With EAM (force field), we obtain for Mg1 Pt6 Ti1 (P4/mmm) a V/N of 15.6 A^3/atom.